amorphous HfO2 bearing 6.7 OH groups per square nanometer, surface Hf atom (bonded to 5 O, and to O of the adsorbate; 2.9 Å below the adsorbate-free surface's top heavy atom) beside intact adsorbed Ti(OMe)4, areal coverage of 0.84 per square nanometer / PBEsol ΔSCF on r2SCAN+rVV10 geometries (remark: its lab check passed, but had no case like this; one small patch, and a learned potential made the glass; its calibration, in a metal, may not carry over; a bond of the surface opens; less sure for a transition metal in a compound) / BE(Hf 4f7/2) relative to E_vac of the surface prior to adsorption (single-line experimental calibration) 20.45 eV